Crystal, Case, Theory, Remark, Result
"initially bare ZrN(100), after adsorbing 7.2 F per nm²", 0.84 nm² cell, r²SCAN+rVV10, from a provisional projection, "back-bond strength as mean ICOHP before modification, Zr–N bonds that stay intact at surface Zr bonding to 1 added F -3.69 eV; average Zr-N back-bond ICOHP after surface modification (unbroken bonds, surface Zr with 1 added F) -3.17 eV"
initially bare NbN (100) (1.3 nm⁻² N → O), 0.78 nm² surface cell, r²SCAN+rVV10, "a rebuilt layer, which a real surface needn't reach; from a provisional projection", "back-bond strength as mean ICOHP before modification, Nb–N bonds that stay intact at surface Nb bonding to 1 added O -3.57 eV; average Nb-N back-bond ICOHP after surface modification (unbroken bonds, surface Nb with 1 added O) -3.59 eV"
"HF/β-Si3N4(0001) (reconstructed, initially bare, HF coverage 1.3 nm⁻²)", 1.50 nm² surface cell, r²SCAN+rVV10, from a provisional projection, "back-bond strength as mean ICOHP before modification, Si–N bonds that stay intact at surface Si bonding to 1 added F -9.23 eV; average Si-N back-bond ICOHP after surface modification (unbroken bonds, surface Si with 1 added F) -7.94 eV"